Computed values

Formula & Case & Functional & Remark & Result \\
\hline
α-cristobalite SiO$_{2}$(101) surface with a coverage of 4.9 F/nm² & etch step (*O)3SiF + CHF3(g) → (*O)2SiF2 + *OCHF2 (CHF3 breaking the Si-O back bond), cell area 1.63 nm² & HSE06-D3(BJ)//r²SCAN+rVV10 with a ωB97M-V cluster correction & r2SCAN+rVV10 missed its lab check on barriers & activation barrier (from the adsorbed state) 2.95 eV; transition-state energy (relative to the separated reactants) 2.75 eV; reverse barrier 2.18 eV; overall barrier (largest rise from any state to a later one) 2.95 eV \\
stepped silicon (001)-(2×1) surface, nonrebonded SB edge structure, all other surface sites capped by H & reaction Ge2H6(g) → Ge2H5* + H* (dissociative adsorption) at two neighbouring atoms of a step's edge (bare Si and bare Si), 4.73 nm² supercell & r²SCAN+rVV10 & this method missed its lab check on barriers; a barrierless path may exist; a spin crossing wasn't calculated & activation barrier (from the adsorbed state) 0.08 eV; transition-state energy (relative to the separated reactants) -0.25 eV; reverse barrier 2.36 eV; overall barrier (largest rise from any state to a later one) 0.08 eV \\
non-crystalline HfO$_{2}$ with 6.7 surface OH groups per square nanometer & reaction O-H* + Hf(OtBu)4 → O-Hf(OtBu)3* + tBuOH (Hf(OtBu)4 = tetrakis(tert-butoxo)hafnium) at a full inhibitor layer of butylphosphonic acid (bound by BuPO3H2 + OH* → PC4H10O3* + H2O; 3.3 per nm²), less one molecule per cell,, surface cell area 1.19 nm² & ωB97M-V//r²SCAN+rVV10 & not checked against measurements; a surface atom is drawn up, over an unknown barrier; an unconfirmed saddle; crowded by its periodic images; one patch of a glass that a learned potential made & activation barrier (from the adsorbed state) 1.06 eV \\
bare rutile TiO2(110) & etch step *OH + *OH → *O + H2O(g) (H2O forming from OH and a neighbouring OH; once the site has reacted with 2 HBr), 1.15 nm² cell & rev-vdW-DF2//r²SCAN+rVV10 & not checked against measurements; sensitive to the slab's thickness; the initial surface may have a lower form & activation barrier 1.30 eV; reverse barrier (from the adsorbed products) 0.88 eV \\
amorphous Si3N4 & reaction Si-N + H2S → Si-SH + H-N of one molecule with one Si-N bond, at the bond with the lowest transition state found & PBE0-D3(BJ) on r²SCAN+rVV10 geometries & barely checked against measurements; a learned potential made the glass; probably about 0.2 eV too low, to judge by coupled cluster on molecules; the molecule may have easier ways to react; the molecule is no longer intact at the start & activation barrier (from the molecule's lowest state beside the bond) 0.44 eV \\
otherwise H-covered Si(001)-2×1, with its top layer of Ge & reaction PHC(CH3)3* → PH2* + CH2C(CH3)2(g) (β-hydride elimination; the group's β H atom goes to the P atom that bore the alkyl) at the two atoms of one dimer (Ge-PHC(CH3)3 and Ge-H), 2.36 nm² cell & r²SCAN+rVV10 & not checked against measurements; a lower path may exist & activation barrier 2.64 eV; reverse barrier (from the adsorbed products) 1.69 eV \\
Mo(110) (clean surface) & reaction MeSH → CH3S* + H* (by C-H scission; MeSH = methanethiol), surface cell area 1.12 nm² & optB88-vdW//r²SCAN+rVV10 & r2SCAN+rVV10 missed its lab check on barriers & activation barrier (from the adsorbed state) 0.79 eV; transition-state energy (relative to the separated reactants) -0.78 eV \\
non-crystalline Al$_{2}$O$_{3}$ with 7.2 surface OH groups per square nanometer & reaction O-H* + SiHCl3 → O-SiCl3* + H2, surface cell area 1.11 nm² & ωB97M-V//r²SCAN+rVV10 & r2SCAN+rVV10 missed its lab check on barriers; a higher saddle may lie on the way; includes a surface proton's move; one patch of a glass that a learned potential made; other bonds change too; the slab has a lower form & activation barrier (from the adsorbed state) 0.89 eV \\
GaN(0001) with co-adsorbed H on surrounding sites & reaction OH* + H* → H2O(g) (recombinative desorption) at two neighbouring top atoms (Ga-OH and Ga-H), θ_H = 0.75 ML, cell area 1.05 nm² & HSE06-D3(BJ)//r²SCAN+rVV10 & r2SCAN+rVV10 missed its lab check on barriers & activation barrier 1.71 eV; reverse barrier (from the adsorbed products) 0.09 eV; overall barrier (largest rise from any state to a later one, desorption included) 2.87 eV \\
Cl-covered Ge(110) & reaction SiH2Cl2(g) + Cl* → H* + SiHCl3(g) (exchange with a surface group; the two bonds swap partners) at a surface Ge atom, 1.36 nm² supercell & rev-vdW-DF2//r²SCAN+rVV10 & not checked against measurements; includes the strain of a crowded layer & activation barrier (from the adsorbed state) 1.98 eV; transition-state energy (relative to the separated reactants) 1.59 eV; reverse barrier (from the adsorbed products) 2.63 eV; overall barrier (largest rise from any state to a later one, desorption included) 1.98 eV \\
W(110) with 3.5 Cl per nm² on its terrace & etch step *WCl + *Cl → WCl2(g) (the W is an adatom, and takes Cl from the terrace), 1.13 nm² cell & rev-vdW-DF2//r²SCAN+rVV10 & not checked against measurements & activation barrier 0.61 eV; reverse barrier (from the adsorbed products) 0.69 eV \\
clean (0001) surface of Ru & reaction BH3 → BH2* + H* (dissociative adsorption), 1.01 nm² supercell & r²SCAN+rVV10 & this method missed its lab check on barriers & activation barrier (from the adsorbed state) 0.29 eV; transition-state energy (relative to the separated reactants) -3.00 eV; reverse barrier 0.22 eV \\
biaxially strained H-covered Si(001)-(2×1), ε = +1.5% & reaction C (second layer) + Si (top layer) → C (top layer) + Si (second layer) (direct exchange between the top two layers; the two bonded atoms swap places directly, with no adatom or vacancy to help), 2.44 nm² supercell & HSE06-D3(BJ)//r²SCAN+rVV10 & not checked against measurements & activation barrier 3.01 eV; reverse barrier 3.63 eV \\
bare TiN(100) & reaction Si2Cl6 → SiCl3* + SiCl3* (dissociative adsorption; SiCl3 = trichlorosilyl), 1.16 nm² cell & RPBE//r²SCAN+rVV10 & r2SCAN+rVV10 missed its lab check on barriers & activation barrier (from the adsorbed state) 0.43 eV; transition-state energy (relative to the separated reactants) -0.02 eV; reverse barrier 0.42 eV \\